| Crystal | Case | Functional | Remark | C_Q(¹¹⁵In) [MHz] |
|---|---|---|---|---|
| amorphous InGaZnO4 of low density (5.24 g/cm³) | In atom (bonded to 5 O at 2.08 to 2.20 Å), defect-free, quenched sample 8 | r2SCAN with semicore states | such values missed their lab check, which had only other elements; a learned potential made the glass | 175 |